DFT results

With PBEsol+DMFT, we obtain for Cr7Al (space group I4/mmm) a largest lasting moment of a d shell in the paramagnet of 0.267 μB, a largest instantaneous moment of a d shell of 1.998 μB and a mass enhancement of the quasiparticles of 1.299. Calculations on TiAgCuAl (space group F-43m) with DFT-HSE06 yield a theoretical band gap of 0.0 eV. Calculations on the calcium cobalt oxide Ca3CoO (space group Pm-3m) with PET-OMat-S (machine-learned potential) yield a bulk modulus of 42 GPa. With mBJ, we obtain for Li2ScAlO4 (space group R-3m) a mean electron mass of 1.70 m_e. Calculations on LiCu3 intermetallic (space group Pm-3m) with OFR2 yield a volume of 11 Å³/atom. Calculations on the thallium copper selenide TlCuSe (space group P4/nmm) with optB88-vdW (remark: doubtful: it relaxed to a cell whose proportions differ from the given one's by over 8%) yield a lowest optical phonon at the zone centre (negative if imaginary) of -30.72 cm⁻¹. Calculations on AuSi4Sb2 (space group C2/m) ((001) in-plane biaxial strain of +2%, no out-of-plane cell relaxation) with HISS yield a theoretical band gap of 0.0 eV. With DFT-HSE06, we obtain for La2S2HF (space group Ama2) an energy relative to the P-6m2 order of 0.312 meV/atom.